- SiO₂(101) (α-cristobalite, 4.9 single silanols/nm²), band of the O-H stretch of weakly hydrogen-bonded OH bonded to Si (one mode per cell) at the reacting site after the step O-H* + Hf(OiPr)4 → O-Hf(OiPr)3* + iPrOH, 1.6 nm² per periodic cell: r2SCAN+rVV10 (remark: such values missed their lab check in r2SCAN+rVV10; the product may have lower forms) vibrational frequency in the harmonic approximation 3744 1/cm, vibrational wavenumber in the harmonic approximation with hydrogen exchanged for deuterium 2727 1/cm
- α-Al₂O₃(0001) (hydroxylated, bridging OH: 15.3 nm⁻²), loss peak (mostly the antisymmetric C-H stretch of CH3 bonded to Si) in the infrared difference spectrum (after less before, reacting groups only, field normal to the surface, 20 cm-1 line width) of the step O-SiMe3* + Al2Me6 → O-Al2Me5* + SiMe4 (earlier: SiMe3(NMe2) binds at O-H and loses NMe2 as HNMe2), 1.4 nm² per periodic cell: r2SCAN+rVV10 (remark: such values missed their lab check in r2SCAN+rVV10; the product may have lower forms) vibrational frequency in the harmonic approximation 3081 1/cm
- monoclinic ZrO₂ [P2₁/c, #14], Si(Zr)-Si(Zr), charge +1, C1 symmetry, local vibrational mode: the 2nd highest of 3: RPBE at r2SCAN's lattice (remark: its lab check passed, but had no case like this) harmonic vibrational frequency (72-site supercell, single k-point) 863 1/cm
- (1̄11) facet of monoclinic HfO₂ hydroxylated to 2.3 terminal and 2.3 bridging OH sites per nm², band of the Hf-O stretch of OH bonded to two Hf (one mode per cell) at the reacting site after the step O-MoF5* + H2O → O-MoF4(OH)* + HF (earlier: MoF6 binds at O-H and loses F as HF), 1.3 nm² per periodic cell: DFT (PBEsol) (remark: such values missed their lab check in r2SCAN+rVV10; other bonds also changed, which the equation doesn't show; the product may have lower forms; less sure, as it couples to atoms that were held) vibrational frequency in the harmonic approximation 490 1/cm
- (0001) face of beta-Si₃N₄ carrying 6.0 NH₂ sites and 6.0 NH sites per nm², band of the rock of NH2 bonded to Si (the higher in wavenumber of 2 such; one mode per cell) at the reacting site after the step Ru(dmbd)(CO)3 → Ru(dmbd)(CO)2* + CO (dmbd = 2,3-dimethylbutadiene), 1.5 nm² per periodic cell: DFT (PBEsol) (remark: such values missed their lab check in r2SCAN+rVV10; the product may have lower forms; less sure, as it couples to atoms that were held) vibrational frequency in the harmonic approximation 876 1/cm
- a-InGaZnO₄ (6.9 OH/nm²), band of the O-H stretch of OH bonded to Ga and In (one mode per cell) at the reacting site after the step O-H* + O-SiH2(NHtBu)* → (O)2SiH2* + tBuNH2 (earlier: SiH2(NHtBu)2 binds at O-H and loses NHtBu as tBuNH2), 1.2 nm² per periodic cell: DFT (PBEsol) (remark: such values missed their lab check in r2SCAN+rVV10; one small patch, and a learned potential made the glass; the product may have lower forms) vibrational frequency in the harmonic approximation 3666 1/cm
- diamond-cubic Ge [Fd-3m], interstitial F next to interstitial F, at the measured lattice, charge 0, C2h symmetry, local vibrational mode: the 2nd highest of 4, shared by the defect's F and F: DFT (r2SCAN) (remark: the cell may be too small) vibrational frequency in the harmonic approximation 387 1/cm, harmonic vibrational frequency (64-site supercell, single k-point) 389 1/cm
- H–Si(100)(2×1) with one Si–H bond per dimer atom, band of the antisymmetric B-H stretch of BH2 bonded to B (one mode per cell) at the reacting site after the step Si-H* + B2H6 → Si-B2H5* + H2, 1.2 nm² per periodic cell: rev-vdW-DF2 (remark: the product may have lower forms) vibrational frequency in the harmonic approximation 2614 1/cm
- clean Mo(110), band of the O-C stretch of CH3 bonded to O (one mode per cell) at the reacting site before the step OMe* + H* → MeOH (earlier: MeOH dissociates at a bond to H), 1.1 nm² per periodic cell: DFT (PBEsol) (remark: such values missed their lab check in r2SCAN+rVV10) vibrational frequency in the harmonic approximation 1011 1/cm
- 2H-WSe2 [P63/mmc], P on Se's site next to Re on W's site, 2H polytype, at the measured lattice, charge 0, Cs symmetry, local vibrational mode: the 2nd highest of 3: DFT (PBEsol) vibrational frequency in the harmonic approximation 327 1/cm
- 3C-SiC [F4̄3m, #216], Hᵢ-B(Si), 3C polytype, charge 0, C3v symmetry, local vibrational mode: the highest of 2, mainly a stretch of C-H: HSE06 at r2SCAN's lattice vibrational frequency in the harmonic approximation 3169 1/cm
- hexagonal La2O3 [P-3m1], Al on La's site next to Si on La's site, charge -1, C1 symmetry, local vibrational mode: the 7th highest of 7, mainly a stretch of O-Si: DFT (r2SCAN) (remark: its lab check passed, but had no case like this; the structure may be metastable in r2SCAN; may lie within the host's longitudinal optical band) vibrational frequency in the harmonic approximation 569 1/cm, wavenumber ν̃ in the harmonic approximation (Si-30 replacing Si-28 on the defect's Si site) 565 1/cm, ω_harm (¹⁶O→¹⁸O, one O at 1.78 Å from defect Si) 558 1/cm
- hydroxylated bixbyite-type Y₂O₃(111) (3.1 bridging OH nm⁻²), band of the bend of OH bonded to three Y (the lower in wavenumber of 2 such; one mode per cell) at the reacting site after the step O-H* + MoO2Cl2 → O-MoO2Cl* + HCl, 1.9 nm² per periodic cell: rev-vdW-DF2 (remark: such values missed their lab check in r2SCAN+rVV10; the product may have lower forms) vibrational frequency in the harmonic approximation 481 1/cm
- bare Ru(0001), band of the bend of CH bonded to two C and Ru (mixed with the C-C stretch of CH bonded to two C and Ru; bend of CH bonded to two C and two Ru; the 3rd highest in wavenumber of 6 such; 2 modes per cell) at the reacting site before the step C5H5* → C5H4* + H* (earlier: Cp is adsorbed alone), 1.0 nm² cell: DFT (PBEsol) (remark: such values missed their lab check in r2SCAN+rVV10) mean harmonic wavenumber weighted by IR intensity 1015 1/cm
- wurtzite GaN, Fᵢ-O(N), charge 0, Cs symmetry, local vibrational mode: the 2nd highest of 5, mostly of atoms other than the defect's O and F: DFT (r2SCAN) (remark: may lie within the host's longitudinal optical band) vibrational frequency in the harmonic approximation 766 1/cm, harmonic vibrational frequency (72-site supercell, single k-point) 769 1/cm